Computed values

RPBE on rescaled rev-vdW-DF2 geometries gives inward migration of boron at the stepped (211) surface of rhodium (B coverage 1.4 atoms/nm², from the most stable surface site to the most stable subsurface site up to 2.15 Å deep) (remark: not checked against measurements) a zero-point-exclusive overall barrier height of 1.01 eV.
RPBE on rescaled rev-vdW-DF2 geometries predicts that diffusion of subsurface F toward the W(110) surface (F coverage 10.5 atoms/nm² (6 per cell), most weakly bound atom moving from its most stable subsurface site (depth ≤ 2.15 Å) to its most stable surface site, the rest staying adsorbed) (remark: not checked against measurements; the saddle leads to a state with another adatom moved) has a zero-point-exclusive overall barrier height of 0.10 eV.